Compound; Space group; System; Functional; Remark; Result
organosilicate glass (SiCOH) with 25% of its bridges as Si-CH2-Si (Si32C16O48H32 model); -; one N2 molecule, at one cell's bottleneck, in a ring of 7 Si and 7 O atoms, centred 2.47 Å from the nearest atom of the undisturbed glass, closest contact N to O 2.69 Å; PBE0-D3(BJ) on r²SCAN+rVV10 geometries; "not checked against measurements; the glass is a bond-switching model"; "permeation activation energy EP (maximum along the most favorable pathway through the glass, measured from the free gas) 0.50 eV; overall diffusion barrier along the optimal minimum-energy path (MEP) through the glass, referenced to the lowest-energy site 0.75 eV"
clean (110) surface of molybdenum; -; "tetrakis(dimethylamido)molybdenum adsorbed on a full inhibitor layer of butanethiol (bound by BuSH → C4H9S* + ½ H2; 5.9 per nm²), 1.54 nm² cell"; r²SCAN+rVV10; not checked against measurements; E_ads of the molecule (negative = bound) -0.45 eV
amorphous mixed oxide of indium, gallium and zinc in the atomic proportions 2:2:1; -; O atom (bonded to 2 In, 1 Ga and 1 Zn at 1.92 to 2.26 Å), defect-free, quenched sample 7; r²SCAN with semicore states; "such values missed their lab check; a learned potential made the glass"; oxygen-17 quadrupolar coupling C_Q 1.83 MHz
β-Ga2O3; C2/m; N on O's site, on the O site with 4 Ga neighbours at a mean 2.01 Å, net spin 1 μB at charge 0 and 0 μB at charge -1, in a metastable form at charge 0; HSE06; such values missed their lab check; "E_rel (q = 0, from the q = -1 geometry) 1.20 eV; Huang–Rhys factor S for relaxation in charge state 0 from the geometry of charge state -1 35; ħω_eff, charge state q = 0, along the 0/-1 configuration coordinate 28 meV; E_rel (q = -1, from the q = 0 geometry) 1.57 eV; Huang–Rhys factor S for relaxation in charge state -1 from the geometry of charge state 0 35; ħω_eff, charge state q = -1, along the 0/-1 configuration coordinate 41 meV"
the reaction PF* → F* + P* on Al/Rh-terminated RhAl(110); -; -; harmonic transition-state theory on r²SCAN+rVV10//rev-vdW-DF2; "the same calculation in rev-vdW-DF2 missed its lab check on barriers; the path may rise further; only an estimate, as no saddle converged"; "base-10 logarithm of the forward reaction rate constant in s⁻¹ at 200 °C 10.2; base-10 logarithm of the forward reaction rate constant in s⁻¹ at 300 °C 10.6; base-10 logarithm of the forward reaction rate constant in s⁻¹ at 400 °C 10.9; log10 kb (s⁻¹ per site, unit coverages) at 300 °C 8.2"
a shorted capacitor of polar (Pca21) ZrO2 (111) between V-ended VN(111) electrodes; -; 6 cation planes thick, rock-salt VN strained to fit the film, abrupt single-domain model, polarization counted from cubic fluorite; PBEsol with a finer k-mesh on r²SCAN+rVV10 geometries; "the same calculation in HSE06 missed its lab check; the electrode is strained by up to 6.5%; an electrode reconstructed; the film became distorted at an interface"; "electron Schottky barrier height with polarization pointing away from the interface 0.59 eV; n-type Schottky barrier with polarisation pointing towards the interface 0.85 eV; hole barrier Φh at the interface with negative bound polarization charge 3.22 eV; EF − EV at the interface that the polarisation points towards 2.95 eV"
amorphous mixed oxide of indium, gallium and zinc in the atomic proportions 1:4:1; -; "H atom (neighbours Ga at 1.56 Å (which has 4 O); nearest O at 2.51 and 2.62 Å) at interstitial H (charge -1; as H on metal; nearest metals Ga at 1.6 Å, Zn at 2.5 Å, Ga at 2.7 Å, In at 2.9 Å and In at 3.3 Å)"; r2SCAN; "such values missed their lab check, which had only other elements; a learned potential made the glass; usually not the lowest form at this charge"; "²H C_Q 0.074 MHz; quadrupolar asymmetry 0.07"
[MoO2F2(OH)2]3- in aqueous media; -; distorted octahedral, doublet; ωB97M-V/SMD//B3LYP-D4 with no outer waters; -; "Mo IAO atomic charge 1.75 e; IAO charge per coordinated F (avg.) -0.76 e; average net charge per OH⁻ ligand from IAO population analysis -0.68 e; IAO atomic charge averaged over the oxo O atoms -0.93 e; IAO partial charge of the most positively charged hydrogen atom 0.361 e; Mo atomic spin density 0.84"
zinc-blende InSb; F-43m; Fe on In's site; HSE06; this charge state isn't settled; "nearest-neighbor Fe-Sb distance (charge state -1) 2.67 Å; displacement of Fe from the lattice site in charge state -1 0.08 Å"
pristine iridium (111) substrate; -; "surface Ir atom (bonded to 9 Ir, and to N of the adsorbate; 0.2 Å above the adsorbate-free surface's top heavy atom) beside intact adsorbed SiMe3(NMe2), coverage 0.98 per nm²"; PBEsol ΔSCF on r²SCAN+rVV10 geometries; its lab check passed, but had no case like this; "binding energy of the Ir 4f7/2 photoemission line (zero at the Fermi level, calibrated using one measured line) 60.56 eV; Ir 4f7/2 binding energy shift relative to the substrate peak -0.25 eV"
CH3C(C)CH3* → CH3C(C)CH2* + H* on Al/Ni-terminated NiAl(110); -; -; harmonic transition-state theory on RPBE//rev-vdW-DF2; the surface itself rearranges; "base-10 logarithm of the forward reaction rate constant in s⁻¹ at 200 °C -1.5; base-10 logarithm of the forward reaction rate constant in s⁻¹ at 300 °C 0.7; base-10 logarithm of the forward reaction rate constant in s⁻¹ at 400 °C 2.3; log10 kb (s⁻¹ per site, unit coverages) at 300 °C 7.4"
splitting of a free MoHCl2 molecule into neutral MoHCl and Cl fragments; -; -; B2GP-PLYP-D3(BJ)//ωB97X-D3(BJ); not checked against measurements; bond dissociation energy D_0 3.97 eV
aqueous Si-C hydrolysis of low-k OSG (cluster model SiF3-CH3); -; 2 further explicit waters, in pure water, an alternative to the lowest path found, associative path; r²SCAN-D4/SMD//B3LYP-D4; this method missed its lab check; largest free energy barrier at 25 °C measured from the reactants or any preceding minimum 142.3 kJ/mol
clean molybdenum (110) versus OH-terminated amorphous TiO2 (4.1 OH/nm²); -; "initial uptake of MoCl5 after the inhibitor (dimethylamino)trimethylsilane (100 Pa; a full layer wherever it stays), precursor at 10 Pa"; transition-state theory on optB88-vdW//r²SCAN+rVV10 (no better than guessing on published processes); "r2SCAN+rVV10 missed its lab check on sticking probabilities; first steps on ideal surfaces, not a film's selectivity; one patch of a glass that a learned potential made; the limits are for a further step that takes 1 s or no time; this approach missed its lab check on selectivity; uptake on Mo(110) may be too high; uptake on TiO2 may be too high"; "lower bound on the base-10 logarithm of the uptake rate on Mo(110) relative to TiO2 at 250 °C 5.6; lower bound on the base-10 logarithm of the uptake rate on Mo(110) relative to TiO2 at 400 °C 5.5; lower bound on the base-10 logarithm of the uptake rate on Mo(110) relative to TiO2 at 550 °C 5.4; upper bound on log10 of the uptake-rate ratio, Mo(110) to TiO2, at 250 °C 8.7; upper bound on log10 of the uptake-rate ratio, Mo(110) to TiO2, at 400 °C 7.9; upper bound on log10 of the uptake-rate ratio, Mo(110) to TiO2, at 550 °C 7.4"
gaseous Mn(O2CH); -; name: (formato)manganese; ωB97X-D3(BJ); -; "r(Mn-O) (center to ligand) 2.152 Å; angle O-Mn-O 62 degrees"
bare TiN(100); -; "Cl atom (bonded to Mo, and to Ti of the surface; one of 2 alike) of intact adsorbed MoO2Cl2, coverage 0.86 per nm²"; RPBE ΔSCF on r²SCAN+rVV10 geometries; not checked against measurements; Cl 2p3/2 binding energy shift relative to Cl bonded to Mo in gas-phase MoO2Cl2 (work function of the adsorbate-free surface added) -4.87 eV
non-crystalline InGaZnO4; -; "H atom (of a hydroxyl; nearest O at 0.979 and 2.01 Å; its O has Zn at 1.91 Å (which has 4 O), Ga at 2.13 Å (5 O), In at 2.31 Å (6 O)) at interstitial H (charge +1; as a hydroxyl; nearest metals Zn at 2.2 Å, In at 2.5 Å, In at 2.6 Å, Ga at 2.6 Å and In at 2.7 Å)"; r2SCAN; "such values missed their lab check, which had only other elements; a learned potential made the glass"; "²H C_Q 0.252 MHz; quadrupolar asymmetry 0.04"
gaseous GeH3(NHMe); -; name: (methylamino)germane; binary-encounter-Bethe (BEB) theory on Hartree-Fock orbitals with an ωB97M-V threshold; not checked against measurements; "total electron-impact ionization cross section at the peak 9.72 Å²; peak position of the electron-impact ionization cross section 70 eV"
Cl_Si substitutional defect at the (103) symmetric [010]-tilt grain boundary in C11b WSi2; -; one solute atom per 1.00 nm²; RPBE; not checked against measurements; effect of solute on work of separation, per solute atom, Rice-Wang (positive = cohesion-enhancing, negative = embrittling), without solute rearrangement to other surface sites -3.77 eV
gallium monophosphide; F-43m; 90° Lomer dislocation, Burgers vector 1/2⟨110⟩, line along ⟨110⟩, glide plane (001), core structure: 5/7 ring, dipole array with cores 19 Å apart; r2SCAN; "not checked against measurements; the crystal between the cell's cores is strongly sheared"; "length of the most compressed Ga-P bond, P core 2.26 Å; length of the most extended gallium–phosphorus bond at the phosphorus core 2.55 Å; P-P bond length at the P core 2.24 Å"
niobium disilicide; P6_222; substitutional N impurity at the Si site; PBEsol + defect scattering theory; not checked against measurements; Δρ0,avg/c in the dilute limit 37.0 μΩ cm per at.%
TiN(100) (bare) versus OH-terminated a-SiO2 at 4.1 per nm²; -; "initial uptake of bis(tert-butylimido)bis(dimethylamido)molybdenum after the inhibitor (dimethylamino)trimethylsilane (100 Pa; a full layer wherever it stays), precursor at 10 Pa"; transition-state theory on rev-vdW-DF2//r²SCAN+rVV10 (no better than guessing on published processes); "this method missed its lab check on sticking probabilities; first steps on ideal surfaces, not a film's selectivity; one patch of a glass that a learned potential made; the slab has a lower form; this approach missed its lab check on selectivity; uptake on SiO2 is rough; uptake on TiN(100) may be too high"; "log10 of the uptake rate on TiN(100) over that on SiO2 at 150 °C 33.6; log10 of the uptake rate on TiN(100) over that on SiO2 at 250 °C 29.5"
cadmium monosulfide; P6_3mc; zinc on a cadmium site at an I2-type (0001) stacking fault, charge 0; HSE06 on r²SCAN geometries; not checked against measurements; "E_seg at the site nearest the fault plane, negative for binding 0.000 eV; ΔE_seg (most favorable site near the fault, negative = segregation favored) -0.004 eV"
In+Ta co-substituted HfO2 with the tetragonal P42/nmc structure (cation-site fractions: 12.5% In, 12.5% Ta); -; stress-free, one quasi-random Hf24In4Ta4O64 cell; r2SCAN; "not checked against measurements; the tetragonal cell is distorted, and is tetragonal only on average"; average ion-clamped dielectric constant ε∞ 4.74
adsorbed CH3CH2CH2CH3 on Si-terminated C54-TiSi2(111); -; -; rev-vdW-DF2; this method missed its lab check on binding energies; "adsorption free energy in the harmonic approximation at 200 °C and 10 Pa 0.73 eV; adsorption free energy in the harmonic approximation at 300 °C and 10 Pa 0.95 eV; adsorption free energy in the harmonic approximation at 400 °C and 10 Pa 1.17 eV"
Ir self-diffusion along the coincidence interface of Ir(111) with N-terminated wurtzite AlN(000-1); -; matched at 4:3 surface cells, rotated by 30°, AlN strained by 1% and 1%; PBEsol; "the same calculation in r2SCAN missed its lab check; an idealized interface"; "Em^vac along [-101] for Ir 1.53 eV; Em^vac along [1-21] for Ir 1.53 eV; migration energy of the Ir self-interstitial atom (SIA) in the [-101] direction 2.49 eV; migration energy of the Ir self-interstitial atom (SIA) in the [1-21] direction 2.49 eV"
gas-phase dissociative ionization e⁻ + ZnCl(OtBu) → ZnCl⁺ + OtBu + 2 e⁻; -; -; r²SCAN-D4//ωB97X-D3(BJ); not checked against measurements; thermochemical onset at 0 K 12.61 eV
loss of hydrogen to the surface, cyclo[C(CH2CH3)CH2CH2CH2CH2]* → cyclo[C(CH2CH3)CH2CH2CH2CH]* + H*, on Ru/Si-terminated CsCl-type RuSi(110); -; -; r²SCAN+rVV10//rev-vdW-DF2; not checked against measurements; ΔE_rxn (species adsorbed separately) -0.12 eV
the reaction CHCHC(O)CHC* + O* → CCHC(O)CHC* + OH* on Ru(0001); -; -; r²SCAN+rVV10//rev-vdW-DF2; not checked against measurements; ΔE_rxn (species adsorbed separately) 0.50 eV
tetragonal (P42/nmc) ZrO2 with La on 6.25% of the cation sites, Ce on 3.12% of the cation sites and compensating vacancies on 1.56% of the O sites; -; stress-free, one quasi-random Zr29La2CeO63 cell; LDA; not checked against measurements; "smallest of the three pseudocubic lattice parameters 5.079 Å; intermediate-length cell edge in the pseudocubic setting 5.096 Å; max(apc, bpc, cpc) 5.127 Å"
TiO2 in the α-PbO2 structure with 2 Ti replaced by Nd and 1 oxygen vacancy in a cell of 12 formula units; -; lowest arrangement found, stress-free; HSE06 on r²SCAN+rVV10 geometries; "the same calculation in r2SCAN+rVV10 missed its lab check; the rutile cell is partly reconstructed; the rutile cell can't hold a distortion that may lower it; the α-PbO2-type cell is partly reconstructed; these methods wrongly put other TiO2 phases below rutile; the α-PbO2-type cell's phonons weren't tested"; E_rel (rutile reference) -116.9 meV per formula unit
reaction Ru(acac)2(CO)2* → Ru(CH3C(O)CC(CH3)O)(acac)(CO)2* + H* on Al-terminated RuAl(100); -; acac: acetylacetonate; rev-vdW-DF2; this method missed its lab check; "forward activation barrier from the adsorbed reactant 0.84 eV; ETS − E(gas-phase reactant) -3.23 eV"